First-principles data

1. amorphous oxide of Ga and Zn in the atomic ratio 1:1, Zn atom (bonded to 4 O; 3.64 Å from the defect) at interstitial H (charge -1; as H on metal; nearest metals Zn at 1.6 Å, Zn at 1.7 Å, Ga at 2.8 Å, Ga at 3.3 Å and Zn at 3.4 Å): LAK on r2SCAN geometries (remark: such values missed their lab check; a learned potential made the glass; usually not the lowest form at this charge; includes a lasting rearrangement of the glass) quadrupole coupling C_Q of ⁶⁷Zn 20.6 MHz
2. Ga-vacancy defect near the interface of a pseudomorphically strained Al0.5Ga0.5N epilayer on GaN(0001), GaN (0001) Ga-face against Al0.5Ga0.5N, interface 1, 3.6 Å into GaN, site bonded to 4 N: HISS (remark: one site in one model; the defect moves or rebonds away from this site; includes a wider rearrangement of the stack; the same calculation in HSE06 missed its lab check) effective correlation energy U (charge +3) 0.85 eV
3. amorphous 1:4:1 indium-gallium-zinc oxide, Ga atom (bonded to 5 O; 2.98 Å from the defect) at interstitial H (charge -1; as H on metal; nearest metals Ga at 1.6 Å, Zn at 1.8 Å, Ga at 2.8 Å, Ga at 2.9 Å and Ga at 3.0 Å): LAK on r2SCAN geometries (remark: such values missed their lab check; a learned potential made the glass; usually not the lowest form at this charge) quadrupole coupling C_Q of ⁷¹Ga -8.7 MHz
4. a-SiC:H (42 at.% H, Si40C44H60), reaction Si-Si + H2S → Si-SH + H-Si of one molecule with one Si-Si bond, minimum from a search over such bonds: PBE0-D3(BJ) on r2SCAN+rVV10 geometries (remark: barely checked against measurements; the glass is a bond-switching model; probably about 0.2 eV too low, to judge by coupled cluster on molecules) transition-state energy (relative to the free gas and the empty glass) 0.91 eV
5. β-Ga2O3 (C2/m), pair made of a calcium substitutional on gallium and a lithium interstitial (Ca_Ga–Li_i), lowest-energy configuration for each charge state: DD-r2SCAN (remark: not checked against measurements) relaxation volume (charge 0) 18.2 Å³, slope of the formation energy with tensile biaxial strain in the (001) plane (charge 0) -416 meV/%, slope of the formation energy with tensile strain under uniaxial stress along [100] (charge 0) -164 meV/%
6. the reaction cyclo[CH(CH3)CH2N(CH3)2SiO]* → SiOCH(CH2N(CH3)2)(CH3)* on Ni(111): rev-vdW-DF2 (remark: not checked against measurements) reaction energy (each species adsorbed separately) 0.23 eV
7. bond-breaking step that turns adsorbed HCO into adsorbed CO plus hydrogen adatom on Si/Ti-terminated Ti5Si3(0001): r2SCAN+rVV10//rev-vdW-DF2 (remark: not checked against measurements; run without spin, with rev-vdW-DF2's change with spin added; the program warned about an electronic state) reaction energy (each species adsorbed separately) -0.57 eV
8. a layer of atomic N on the Ru(10-10) surface, 4.3 N atoms/nm²: BEEF-vdW on rescaled rev-vdW-DF2 geometries (remark: the same calculation in rev-vdW-DF2 missed its lab check on pure metals) mean adsorption energy per N atom (N taken from gaseous NH3 minus 3/2 H2, negative if exothermic) 0.31 eV
9. substitutional N on the O site in amorphous In-Ga-O (In:Ga = 1:5), site mean: hybrid DFT (HSE06) (remark: a learned potential made the glass; not checked against measurements, and a related check on crystals missed; the RPA puts such levels lower in energy) transition level below conduction band (+1/-1) 1.21 eV
10. amorphous oxide of In and Zn in the atomic ratio 2:1, O atom (bonded to 3 In at 2.06 to 2.15 Å), quenched structure 7, no defects: DFT (r2SCAN) (remark: such values missed their lab check; a learned potential made the glass) quadrupole coupling C_Q of ¹⁷O 4.01 MHz, field-gradient asymmetry η 0.27
11. W (Im-3m), ordered substitutional alloy with In occupying 1/16 of the W sites, uncharged W15In ordered cell, symmetry Pm-3m, pulled along [100] under uniaxial stress: DFT-PBEsol true tensile stress (at 15% tensile strain) 22.0 GPa, true tensile stress (at 17.5% tensile strain) 21.9 GPa, true tensile stress (at 20% tensile strain) 17.6 GPa
12. S migration toward the Al/Co-terminated (110) face of CoAl from just beneath it, 1.5 S atoms/nm², from the most stable site 2.15–4.3 Å below the surface to the most stable surface site: r2SCAN+rVV10 on rescaled rev-vdW-DF2 geometries (remark: not checked against measurements; the slab may have a lower magnetic state; magnetic, but relaxed without spin; metastable, as a structure with a displaced host atom lies lower; the saddle leads to a state with a displaced host atom; not the effective barrier, as the route passes a lower minimum that would trap the atom) energy of the saddle point relative to the starting site (without zero-point energy) 1.47 eV
13. 4H-SiC, pair made of a fluorine substitutional on carbon and a gallium substitutional on silicon (F_C–Ga_Si), 4H polytype, charge +1, spin 1/2, on the hexagonal site of Si and the quasi-cubic site of C, about C1 symmetry, nucleus: Si with 4 C at 1.84 to 1.90 Å, 3.14 Å from the atom with the most spin: PBEsol on HSE06 geometries (remark: this charge is never the stable one; the isotropic part lacks core polarization) isotropic ²⁹Si hyperfine coupling a -82.7 MHz, axial ²⁹Si hyperfine coupling b (A∥ = a + 2b) -1.17 MHz
14. amorphous InGaZnO4 cooled from the melt at 270 K/ps, O atom (neighbours Ga at 1.87 Å (which has 4 O), Zn at 1.99 Å (5 O), Zn at 2.03 Å (4 O), In at 2.29 Å (5 O)), quenched structure 8 without defects, reorganized into a lower-energy form, spectrum broadened by 1 eV, energy scale aligned using the measured ZnO peak: r2SCAN with half a core hole (remark: such values missed their lab check; a learned potential made the glass) onset of the O K-edge absorption (where the cross-section reaches 0.25 Mb) 532.10 eV, centroid of the O K-edge absorption (over 528 to 548 eV) 538.72 eV, peak energy of the O K-edge absorption (1st of 3 peaks) 536.1 eV, peak energy of the O K-edge absorption (2nd of 3 peaks) 537.7 eV, peak energy of the O K-edge absorption (3rd of 3 peaks) 539.1 eV
15. aqueous reaction Zr(OSiH3)2(OH)-OSiH3 + HF (Zr–O cleavage, Zr silicate cluster model), 3 extra explicit H2O, [etchant] = 1 M, incoming ligand coordinates to the metal first: ωB97M-V/SMD//B3LYP-D4 (remark: this method missed its lab check; includes the metal's uptake of water; the metal may hold too few waters; forms with a further bridge, which can be much lower, were left out) Gibbs energy of the product complex relative to the separated reactants (25 °C) -42.8 kJ/mol
16. gaseous VCp(OH), name: (cyclopentadienyl)(hydroxo)vanadium: binary-encounter-Bethe (BEB) theory on G0W0 levels//ωB97X-D3(BJ) (remark: not checked against measurements) total electron-impact ionization cross section at 8 eV 0.108 Å², total electron-impact ionization cross section at 10 eV 0.693 Å², total electron-impact ionization cross section at 12 eV 1.74 Å², total electron-impact ionization cross section at 15 eV 3.82 Å², total electron-impact ionization cross section at 20 eV 7.60 Å², total electron-impact ionization cross section at 30 eV 13.0 Å²
17. monoclinic ZrO2, pair made of a chlorine substitutional on oxygen and a fluorine interstitial (Cl_O–F_i), lowest-energy configuration for each charge state: hybrid DFT (HSE06) (remark: not checked against measurements) transition level above the valence band top at a hydrostatic volume change of -1.5% (+2/0) 1.421 eV, transition level above the valence band top at a hydrostatic volume change of +1.5% (+2/0) 1.577 eV, transition level above the valence band top at -2% biaxial strain in the (001) plane (+2/0) 1.701 eV, transition level above the valence band top at +2% biaxial strain in the (001) plane (+2/0) 1.436 eV, transition level above the valence band top at -1% strain under uniaxial stress along [100] (+2/0) 1.468 eV, transition level above the valence band top at +1% strain under uniaxial stress along [100] (+2/0) 1.527 eV
18. an extra Ta atom in fluorosilicate glass (SiOF) with 7% F, charge 0, mean over cells' lowest sites: r2SCAN+rVV10 on r2SCAN geometries (remark: not checked against measurements; the glass is a bond-switching model) solution energy (against bulk Ta) 3.68 eV, solution energy (against a free Ta atom) -4.62 eV
19. bare θ-TaN(0001), ending in Ta, C atom (in CH3; bonded to 3 H, and to 3 Ta of the surface) of reacted SiMe3Cl (split into C2H6Si (on Ta), CH3 (on Ta) and Cl (on Ta)), surface coverage 1.12 nm⁻²: r2SCAN ΔSCF on r2SCAN+rVV10 geometries (remark: its lab check passed, but had no case like this; the surface is metastable, as it has a lower form; other products may be lower) core-level C 1s binding energy (from the Fermi level, calibrated to one measured line) 284.35 eV
20. the reaction CH3OH* → CH3O* + H* on Mo(110) precovered with 1.1 PhMe per nm², 1.75 nm² cell: rev-vdW-DF2 O-H distance in the transition state (breaking bond) 1.19 Å, magnitude of the transition state's imaginary frequency (rigid slab) 1124 cm-1, net Bader charge on the adsorbate in the transition state -0.39 e, zero-point correction to the forward barrier -0.18 eV
21. Sr/Ta co-substituted HfO2 (monoclinic, P21/c) with cation fractions of 6.25% and 12.5%, respectively, σ = 0, single SQS configuration, Hf26Ta4Sr2O64: r2SCAN+rVV10 (remark: not checked against measurements) energy relative to the polar Pca21 phase -54.8 meV per formula unit
22. an extra Re atom in amorphous W39Si23N38, relaxed from the largest voids, mean over sites: DFT (r2SCAN) (remark: a learned potential made the glass) Bader charge of Re (at the easiest hop's saddle) -0.04 e, Bader volume of Re (at the easiest hop's saddle) 18.0 Å³, magnetic moment of Re (at the easiest hop's saddle) 0 μB, distance from Re to its nearest atom (at the easiest hop's saddle) 2.05 Å
23. zinc-blende ZnS, phosphorus substitutional on sulfur (P_S), charge 0, D2d but nearly Td symmetry, atom: the defect's P, with 4 Zn as neighbours: DFT (r2SCAN) (remark: a nearby empty level may soften the modes too much; the cell may be too small; may depend on the cell's size and k-points) single-atom (Einstein) wavenumber (stiffest axis, with all other atoms held) 293 cm-1, single-atom (Einstein) wavenumber (middle axis, with all other atoms held) 256 cm-1, single-atom (Einstein) wavenumber (softest axis, with all other atoms held) 256 cm-1
24. Ir(111)-(2×2) with 0.25 ML of O in fcc sites, surface O atom (bonded to 3 Ir, and to Mo of the adsorbate; 0.1 Å below the adsorbate-free surface's top heavy atom) beside intact adsorbed MoOCl4, surface coverage 0.98 nm⁻²: r2SCAN on r2SCAN+rVV10 geometries (remark: at best metastable, as a reacted form is lower) Bader charge of O (ground state) -0.94 e, Bader charge of O (with the core hole, counting its charge) -0.69 e